Calculated properties

Calculations on a (110)-oriented Ni5Ga4Al surface [P4/mmm, no. 123] (4.1 Å film) with DFT-r2SCAN yield a vacuum work function of 4.85 eV.
Calculations on Ti substituting for V in a sheet of V2CdBr6 (1 in 10) with DFT-PBEsol yield a net μ_spin per cell of 29 Bohr magnetons and a maximum spin magnetic moment on a single atom of 2.622 Bohr magnetons.
Calculations on a (010)-oriented Cu2AsSe2S surface [Cmc2_1, no. 36] (3.7 Å film) with DFT-r2SCAN yield a surface energy σ of 0.15 J m⁻².
Calculations on a (10-10)-oriented Sc3Pd2Ni surface [P-3m1, no. 164] (3.9 Å film) with DFT-r2SCAN yield a DOS within ~0.2 eV of E_F of 0.665 states/eV per atom.
Calculations on Li5IrO4 [C2/m] with BLYP yield a DOS within ~0.4 eV of E_F of 0.349 states/eV per atom, an electron spin polarization in an energy window around E_F of -78.24 % and a maximum spin magnetic moment on a single atom of 1.237 Bohr magnetons.
Calculations on BaScAs [P4/nmm, no. 129] with PET-MAD-S 1.6 (machine-learned potential) yield a B_0 of 25 GPa.
Calculations on Ca2Ni2Zn [Immm] with DFT-r2SCAN yield a DOS within ~0.4 eV of E_F of 0.519 states/eV per atom.
Calculations on a (100)-oriented Pb3Sn2Se2Te3 surface [C2/m, no. 12] (19.1 Å film) with DFT-HSE06 yield a valence band maximum below the vacuum level of 4.45 eV.